First-principles data

crystal & space group & case & theory & remark & ¹³⁹La isotropic hyperfine coupling constant [MHz] & lanthanum-139 axial hyperfine parameter b (with A∥ = a + 2b) [MHz] \\
\hline
hexagonal La₂O₃ & P-3m1, #164 & C_O center, charge 0, spin 1, on the O site with 6 La at a mean 2.73 Å, about C2h symmetry, nucleus: La with 6 O at 2.34 to 2.76 Å and 1 C at 2.79 Å, 2.79 Å from the atom with the most spin, mean of 4 alike & DD-PBE0 on HSE06 geometries & the isotropic part lacks core polarization & 46.4 & 13.7 \\